Simulation summary

formula	space group	system	theory	remark	result
BaLaS2F (100) surface	P4/nmm, No. 129	6.3 Å film	DFT (PBEsol)	-	ionization potential (IP) 4.18 eV
Hf2WTiO8	Imm2, No. 44	-	DFT (LDA)	-	DOS within ~0.4 eV of EF 0.454 states/eV per atom; spin polarisation in the vicinity of the Fermi level 24.34 %; max. atomic spin moment ms 0.830 μ_B
Zr3IrRhNiAl3	P3, No. 143	neutral Zr_Al center, 27-atom cell, from the pure elements	DFT (PBEsol)	-	defect formation enthalpy ΔHf 1.45 eV
In2AlSb3 (100) surface	Pmmn, No. 59	7.5 Å film	DFT (LDA)	-	DOS within ~0.2 eV of EF 0.448 states/eV per atom
GeBi4Te7	P-3m1, No. 164	Nb_Bi center (site 2 of 2), 1 in 12	PBEsol+DMFT	-	maximum long-time d-shell magnetic moment in the paramagnetic phase 1.912 μ_B; largest instantaneous d-electron local moment 2.406 μ_B
Sr4SSe3	P2/c	Sb substituting for Se (site 3 of 3), 1 in 12	hybrid DFT (HSE06)	-	calculated largest gap near EF 1.259 eV; calculated energy separation between the highest filled and lowest empty states 0.707 eV; total spin moment per cell 1 μ_B; max. atomic spin moment ms 0.534 μ_B
Sn2Se3	Pnma	(010) surface, 8.0 Å film	HSE03	doubtful: the cells may differ in a second way, such as a distortion that only some of them made, so their differences needn't come from the stated change	EA 3.74 eV
Fe9Ge	C2/m, No. 12	-	hybrid DFT (HSE06)	-	magnetization M 2.48 μB per atom
BiSb3	R-3m	-	DFT (PBEsol)	-	average volume per atom 31.3 Å³/atom
FeCoAl	P3m1, No. 156	-	PBEsol+DMFT	-	maximum long-time d-shell magnetic moment in the paramagnetic phase 2.423 μ_B; largest instantaneous d-electron local moment 2.676 μ_B
BaSrCaFeO6	F-43m	Sc substituting for Ca, 1 in 4	DFT (LDA)	doubtful: it includes the strain energy of another functional's geometry	ΔE_sub -3.66 eV
Ni2Cu4Sn7Sb	Pm, No. 6	-	DFT (r2SCAN)	doubtful: it includes the strain energy of another functional's geometry	ΔHf 0.00 eV/atom
Zr4O	R-3, No. 148	neutral V_O center (site 1 of 2), 30-atom cell	DFT (r2SCAN)	-	avg. 1NN radial relaxation around the defect (+ outward, − inward) 0.014 Å; greatest distance moved by any host atom 0.042 Å
TaNb3Ir5	Imm2, No. 44	-	DFT (LDA)	doubtful: the cells may differ in a second way, such as a distortion that only some of them made, so their differences needn't come from the stated change	DOS within ~0.4 eV of EF 0.652 states/eV per atom
CsCl-type ScCo (110) surface	-	13.0 Å film	HSE03	doubtful	workfunction 3.40 eV
Ta4VN5	P-6m2	neutral V-on-Ta antisite (site 2 of 2), 40-atom cell	DFT (PBEsol)	-	DOS within ~0.4 eV of EF 0.122 states/eV per atom
Ti3TaNb	C2/m, No. 12	-	hybrid DFT (HSE06)	doubtful: it includes the strain energy of another functional's geometry	ΔHf 0.08 eV/atom
MoNi5 (10-10) surface	P-62m, No. 189	15.1 Å film	hybrid DFT (HSE06)	doubtful: it includes the strain energy of another functional's geometry	surface energy σ 2.42 J/m2
ordered GaTe0.5Se0.5	P-1, No. 2	neutral Se_Ga center (site 4 of 4), 32-atom cell	r²SCAN+D3(BJ)	-	total spin moment per cell 1 μ_B; max. atomic spin moment ms 0.360 μ_B
NiAgZn4 (100) surface	C2/m, No. 12	12.9 Å film	DFT (r2SCAN)	-	surface energy σ 1.01 J/m2
ordered CdSe0.5Te0.5 (110) surface	I-42d, No. 122	6.7 Å film	DFT (r2SCAN)	-	surface energy σ 0.33 J/m2
ordered PbS0.5Te0.5 (11-20) surface	R3m, No. 160	10.6 Å film	DFT (r2SCAN)	-	surface energy σ 0.28 J/m2
TiSi4C5	Cm	B substituting for Si (site 4 of 4), 1 in 12	DFT (r2SCAN)	-	lattice constant a 10.35 Å; unit cell dimension b 3.090 Å; lattice parameter c 7.668 Å; average nearest-neighbor distance at the 4-coordinate dopant site 1.752 Å; change in cell volume per atom -2.186 %
Al2InB3P3Sb3	P31m	-	DFT (PBEsol)	-	ΔHf 0.01 eV/atom